DFT results

Fr2KYI6 (space group Fm-3m) was studied in MS1, where its calculated minimum direct band gap equals 3.865 eV.
Sc3GaN4 (space group I4/mmm) was studied in r2SCANh, where its calculated minimum direct band gap equals 1.588 eV.
Within revPBE0, orthorhombic potassium cyanide (space group Pmmn) is found to have a calculated minimum direct band gap of 8.091 eV.
SrMgO2 (space group P4/nmm) was studied in AM05, where its calculated minimum direct band gap equals 3.406 eV.
Within HSE, Cs2CaCd2Se4 (space group C2/m) (under biaxial strain of -3% in the (010) plane, other dimensions fixed) is found to have a calculated minimum direct band gap of 2.497 eV.
CsCa2InCl6 (space group R3) was studied in TPSSh, where its calculated minimum direct band gap equals 4.919 eV.
In3Al2As5 (space group Imm2) was studied in HSE, where its calculated minimum direct band gap equals 1.253 eV.
LiCuGa2Se2S2 (space group C2) (+1.2% biaxial strain in the (010) plane) was studied in GGA-PBEsol, where its calculated minimum direct band gap equals 1.228 eV.
MgB2GeN4 (space group I-42m) (-2.4% uniaxial strain along [100]) was studied in HSE, where its calculated minimum direct band gap equals 4.477 eV.
LaAt3 (space group Cmcm) was studied in HSE06+D3(BJ), where its calculated minimum direct band gap equals 2.194 eV, its harmonic average of the effective mass of holes over crystal directions equals 0.391 m₀, its polycrystalline shear modulus in the Voigt-Reuss-Hill approximation equals 14.36 GPa, its Young's modulus (Voigt–Reuss–Hill average) equals 36.02 GPa and its ν (Hill average) equals 0.254.
SrZnSb (space group C2/m) was studied in LDA, where its calculated minimum direct band gap equals 0.472 eV.
RbTlPdF3Br (space group Pm) was studied in DD-r2SCANH, where its calculated minimum direct band gap equals 4.482 eV.
Within LDA, CdHgZn2Te4 (space group Cm) (+2% uniaxial strain parallel to [100]) is found to have a calculated minimum direct band gap of 0.431 eV.
Within HSE, InAlB2As4 (space group Pmm2) (at the lattice parameters of InAlB2P4) is found to have a calculated minimum direct band gap of 0.816 eV.
TlTaF6 (space group R-3m) was studied in CAM-B3LYP+SOC, where its calculated minimum direct band gap equals 9.225 eV.
Within evGW@r2SCAN, YBiSbInO6 (space group R3) (at 2 GPa) is found to have a calculated minimum direct band gap of 4.672 eV.